Simulation summary

When an I atom (in I3Ti; bonded to Ti) of reacted TiI4 (split into I3Ti (on O and Zr) and I (on Zr)) on bare monoclinic ZrO2(-111) (coverage 0.75 per nm²) is calculated with HSE06 ΔSCF on r2SCAN+rVV10 geometries (remark: not checked against measurements; other products may be lower), the core-level I 3d5/2 binding-energy shift (relative to I bonded to Ti in gaseous titanium tetraiodide) is -2.20 eV.
We ran r2SCAN ΔSCF on r2SCAN+rVV10 geometries on an I atom (in I2Si; bonded to Si; one of 2 alike) of the adsorbed product of the step O-H* + O-SiI3* → (O)2SiI2* + HI (earlier: SiI4 binds at O-H and loses I as HI) on OH-terminated amorphous SiO₂ (4.1 OH nm⁻²) (adsorption density 0.69 nm⁻²) (remark: not checked against measurements; one small patch, and a learned potential made the glass; the surface is metastable, as it has a lower form; the product may have lower forms) and found that its I 3d5/2 binding energy minus that of I bonded to Si in gaseous SiI₄ is -0.28 eV, its initial-state component of the I 3d5/2 binding energy shift with respect to I bound to Si in gaseous SiI₄ is -0.03 eV and its final-state relaxation contribution to the I 3d5/2 chemical shift from iodine bonded to silicon in the free SiI₄ molecule is -0.25 eV.
When an I atom (bonded to Hf, and to Ge of the surface; I-Hf 2.86 Å, I-surface Ge 2.92 Å; one of 2 alike) of intact adsorbed HfI4 on bare Ge(100) p(2×2) surface with tilted dimers (adsorption density 0.78 nm⁻²) is calculated with HSE06 ΔSCF on r2SCAN+rVV10 geometries (remark: not checked against measurements), the I 3d5/2 binding energy minus that of I bonded to Hf in gaseous HfI₄ is -1.60 eV.